## rock-salt LuBi (Fm-3m), -1.5% uniaxial strain along [001]
DFT-PBEsol results
remark: without LO-TO splitting
highest optical phonon frequency at Γ: 133 1/cm

## C₄MoSi₂Ti (P3m1)
DFT-PBEsol results
remark: without LO-TO splitting
highest optical phonon frequency at Γ: 758 1/cm

## CoIr₂Ta (Ama2)
hybrid DFT (HSE06) results
remark: without LO-TO splitting
highest optical phonon frequency at Γ: 244 1/cm

## KLiTlSb (R3m)
DFT-PBEsol results
remark: without LO-TO splitting
highest optical phonon frequency at Γ: 357 1/cm